| Formula | Space group | Case | Functional | Remark | Result |
|---|---|---|---|---|---|
| interstitial H in amorphous Ga-Zn-O with an Ga/Zn atomic ratio of 5/1 | - | simulation cell of 174 atoms, sample ID 3 | DD-PBE0 | a learned potential made the glass; the activation energy is too high, to judge by measurements | long-range migration barrier from the deepest site (charge +1) 1.50 eV |
| reactant complex of the gas-phase reaction Si(CH3)3(N(CH3)2) + Si(O)(OSiH3)2 → Si(CH3)3(OSi(OSiH3)2(N(CH3)2)) | - | singlet; second reactant: a molecular model of a silanone, which is an Si=O; surface modeled: silica | PW6B95-D3(BJ)//ωB97X-D3(BJ) | not checked against measurements | enthalpy at 298 K relative to the separated reactants -176.1 kJ/mol |
| wurtzite GaN | P63mc | defect pair of a boron atom occupying a gallium lattice site and a boron atom occupying a gallium lattice site, charge +1, spin 1/2, about C1 symmetry, nucleus: Ga with 4 N at 1.94 to 2.00 Å, 3.26 Å from the atom with the most spin | HSE06 hybrid DFT | the isotropic part lacks core polarization | principal ⁶⁹Ga hyperfine value (smallest in size) -7.94 MHz; principal ⁶⁹Ga hyperfine value (middle in size) -9.54 MHz; principal ⁶⁹Ga hyperfine value (largest in size) -10.3 MHz |
| near-interface oxygen interstitial in a-Al2O3/bixbyite-In2O3(001) | - | 1.9 Å deep in the a-Al2O3 layer measured from interface 2, with bonds to 2 Al and 1 In when charged +2, and to 4 Al when charged -2 | TASK | one site in one model; the defect moves or rebonds away from this site; its depth differs with its charge; a lower state of another sort isn't counted; the same calculation in HSE06 missed its lab check | effective correlation energy U (charge +1) 0.82 eV |
| O at the Σ7 (321)[-111] symmetric tilt grain boundary in fcc Rh | - | one solute atom per 0.81 nm² | DFT (PBEsol) | only its sign in r2SCAN was checked against measurements | Rice-Wang change in the work of separation per solute atom (negative if embrittling) (solute left where the cleavage finds it) -2.37 eV |
| the reaction Al(CH3)2F* → Al(CH3)F* + CH3* on Mo(111) | - | - | harmonic transition-state theory on optB88-vdW//rev-vdW-DF2 | the same calculation in rev-vdW-DF2 missed its lab check on barriers; the saddle has no imaginary mode on a rigid slab | log10 of the forward rate constant in s⁻¹ (200 °C) 7.2; log10 of the forward rate constant in s⁻¹ (300 °C) 8.1; log10 of the forward rate constant in s⁻¹ (400 °C) 8.7; log10 of the backward rate constant in s⁻¹ (300 °C, per site at unit coverages) 9.1; log10 of the reaction probability per collision from the gas (300 °C) 0.0 |
| Al-doped orthorhombic Pbcn HfO2 with 18.8% of cation sites doped and charge-compensating O vacancies on 4.69% of O sites | - | cell and ions relaxed to zero stress, single Hf26Al6O61 SQS cell | DFT (PBEsol) | not checked against measurements | shortest edge of the pseudocubic cell 4.859 Å; middle edge of the pseudocubic cell 5.125 Å; longest edge of the pseudocubic cell 5.596 Å |
| non-crystalline SiO2 with 4.1 surface OH groups per square nanometer | - | reaction C5H9O2* + H2 → tBuCOOH + H* at a full inhibitor layer of pivalic acid (bound by tBuCOOH + OH* → C5H9O2* + H2O; 2.8 per nm²), 1.45 nm² surface unit cell | optB88-vdW//r²SCAN+rVV10 | r2SCAN+rVV10 missed its lab check on layers' densities and losses; one patch of a glass that a learned potential made; the slab has a lower form | activation barrier (from the adsorbed state) 1.89 eV; transition-state energy (relative to the separated reactants) 1.71 eV; reaction energy (from the separated reactants to the adsorbed products) 0.49 eV; reaction energy (from the separated reactants to the separated products) 1.27 eV; desorption energy of the gaseous product 0.79 eV |
| samarium-doped Hf0.5Zr0.5O2, monoclinic P21/c polymorph, 6.25% cation-site substitution, 1.56% of O sites vacant as compensation | - | cell and ions relaxed to zero stress, single Hf15Zr15Sm2O63 SQS cell | r2SCAN meta-GGA | not checked against measurements | energy relative to the polar Pca21 phase -39.3 meV per formula unit |
| CCHCH2CHCCHCH2CO* → CCHCH2CHCCCH2CO* + H* on Ir(111) | - | - | rev-vdW-DF2 | - | C-H distance in the transition state (breaking bond) 1.42 Å; magnitude of the transition state's imaginary frequency (rigid slab) 648 cm-1; net Bader charge on the adsorbate in the transition state -0.72 e; zero-point correction to the forward barrier -0.15 eV |
| non-crystalline InGaZnO4 carrying 6.9 OH per nm² of surface | - | surface Ga atom (bonded to 4 O, and to N of the adsorbate; 0.9 Å below the adsorbate-free surface's top heavy atom; one of 2 alike) beside intact adsorbed Sn(NMe2)4, adsorption density 0.86 nm⁻² | r²SCAN on r²SCAN+rVV10 geometries | one small patch, and a learned potential made the glass; the surface is metastable, as it has a lower form; at best metastable, as a reacted form is lower | Bader charge of Ga (ground state) 1.89 e; Bader charge of Ga (with the core hole, counting its charge) 2.26 e; range of the initial-state Ga 2p3/2 shifts over the like atoms (highest less lowest) 0.19 eV |
| gas-phase reaction Ru(C2H4)(CO)4 → Ru(CO)4 + C2H4 | - | - | ωB97M(2)//PBE0-D3(BJ) | this method missed its lab check | bond dissociation enthalpy at 298 K 136.8 kJ/mol |
| gas-phase dissociation Ru(MeCp)(dmpd) → Ru(dmpd) + MeCp | - | dmpd: 2,4-dimethylpentadienyl | B2GP-PLYP-D3(BJ)//ωB97X-D3(BJ) | not checked against measurements | bond dissociation energy at 0 K 5.75 eV |
| gas-phase reaction BMe2(OiPr) → BMe2 + OiPr | - | - | CCSD(T)//PBE0-D3(BJ) | not checked against measurements | bond dissociation enthalpy at 298 K 581.3 kJ/mol |
| Al2O3(0001) (α phase, clean surface) | - | ordered monolayer of the amine C4H11N (R-NH2 → RNH2*, R = butyl), packing density 2.56 molecules/nm², 1 per supercell | rev-vdW-DF2 | this kind of calculation missed its lab check | monolayer thickness (from the uncoated surface's top atom to the molecules', not counting H) 3.2 Å |
| gaseous SiMe(OEt)3 | - | name: triethoxy(methyl)silane | ωB97M-V without VV10//ωB97X-D3(BJ) | not checked against measurements | mean static electronic polarizability 18.1 Å³ |
| 4H hexagonal BaZrO3 | - | stress-free | HSE06 on r²SCAN+rVV10 geometries | not checked against measurements; the 4H hexagonal cell's phonons weren't tested | energy relative to the perovskite phase 596.0 meV per formula unit |
| reactant complex of the gas-phase reaction HfCp2Cl2 + Si(OH)(NH2)3 → Hf(OSi(NH2)3)Cp2Cl + HCl | - | singlet; second reactant: a molecular model of a silanol on nitride; surface modeled: silicon nitride | PBE0-D3(BJ)//ωB97X-D3(BJ) | not checked against measurements | enthalpy at 298 K relative to the separated reactants -36.3 kJ/mol |
| the gas-phase dissociation RhCp(SMe2) → RhCp + Me2S | - | - | B2GP-PLYP-D3(BJ)//ωB97X-D3(BJ) | not checked against measurements; a ground state's spin is unsure | bond dissociation energy at 0 K 1.44 eV |
| gaseous CHCCHCCCHCHO | - | 10 Pa in N2 diluent (100 Pa) | unimolecular rate theory on CCSD(T)//PBE0-D3(BJ) | the same calculation in ωB97M-V missed its lab check on main-group rates; faster routes may be missing | log10 of an upper bound on the total one-step unimolecular decomposition rate in s⁻¹ (100 °C) -26.5; log10 of an upper bound on the total one-step unimolecular decomposition rate in s⁻¹ (200 °C) -16.7; log10 of an upper bound on the total one-step unimolecular decomposition rate in s⁻¹ (300 °C) -10.3; log10 of an upper bound on the total one-step unimolecular decomposition rate in s⁻¹ (400 °C) -5.8; temperature at which an upper bound on the total one-step unimolecular decomposition rate reaches 0.01 s⁻¹ 520 °C |
| the aqueous cleavage of the Si-Si bond of SiH(SiH3)2-SiH3 (a cluster model of silicon) by water (helped by HF) | - | 3 further explicit waters, etchant at 1 mol/L, direct path with no adduct | ωB97M-V/C-PCM//B3LYP-D4 | this method missed its lab check | Gibbs energy barrier at 25 °C (largest rise from the reactants or any minimum reached first) 166.7 kJ/mol; log10 of the Eyring rate per bond in s⁻¹ (25 °C, 1 mol/L of etchant) -16.4 |
| hydroxylated monoclinic ZrO2(-111), with 4.5 bridging OH per nm² | - | reaction [C4H10O3P]H* + Ru(EtCp)2 → [C4H10O3P]Ru(EtCp)* + EtCpH (Ru(EtCp)2 = bis(ethylcyclopentadienyl)ruthenium) at a full inhibitor layer of butylphosphonic acid (bound by BuPO3H2 + OH* → PC4H10O3* + H2O; 4.5 per nm²), 1.33 nm² cell, gas at 10 Pa | transition-state theory on optB88-vdW//r²SCAN+rVV10 | not checked against measurements; the reference layer relaxed to a lower form; with estimated vibrations | log10 of the net rate per site in s⁻¹, ignoring competing reactions (150 °C) -26.2; log10 of the net rate per site in s⁻¹, ignoring competing reactions (250 °C) -21.3; log10 of the net rate per site in s⁻¹, ignoring competing reactions (350 °C) -18.1 |
| SrIn2 | P63/mmc | DFT-r2SCAN optimised crystal structure | LAK + Boltzmann transport with a constant relaxation time | the same calculation in r2SCAN missed its lab check on Hall coefficients for a constant mean free path; the mean Hall coefficient's sign depends on the scattering that is assumed; may not be converged; so anisotropic that a polycrystal's value can lie far from the mean | ordinary weak-field Hall coefficient at 295 K (negative if electron-like) (field along a) 128 ×10⁻¹⁰ m³/C; ordinary weak-field Hall coefficient at 295 K (negative if electron-like) (field along c) 55.9 ×10⁻¹⁰ m³/C; ordinary weak-field Hall coefficient at 295 K (negative if electron-like) (averaged over directions) 104 ×10⁻¹⁰ m³/C |
| gas-phase reaction AlEt3(NHMe2) → AlEt3 + HNMe2 | - | - | a collision-limit estimate on CCSD(T)//PBE0-D3(BJ) | not checked against measurements | log10 of an upper bound on the high-pressure rate constant in s⁻¹ (200 °C) 5.8; log10 of an upper bound on the high-pressure rate constant in s⁻¹ (300 °C) 8.1; log10 of an upper bound on the high-pressure rate constant in s⁻¹ (400 °C) 9.6 |